interstitial Ag atom in hydrogenated amorphous carbon (a-C:H) containing 36 at.% H, charge 0, mean over cells / r²SCAN (remark: the glass is a bond-switching model; charge or spin leaves the guest in some cells) / Bader charge of Ag (at the start of migration): 0.28 e / net spin moment (at the start of migration): 1 μB / distance from Ag to its nearest atom (at the start of migration): 1.88 Å / strain energy of the glass (at the start of migration): 2.40 eV
WN in Pm-3m, added Ag atom, having taken the site of one W, which it pushed off / r²SCAN / Bader charge of Ag: 0.39 e / magnetic moment of Ag: 0 μB / relaxation volume: 12.1 Å³ / shortest Ag-N distance: 2.15 Å
interstitial Ag atom in organosilicate glass (SiCOH) with a single methyl group per Si, charge +1, mean over cells' lowest sites / r²SCAN (remark: the glass is a bond-switching model) / Bader charge of Ag: 0.71 e / net spin moment: 0.0 μB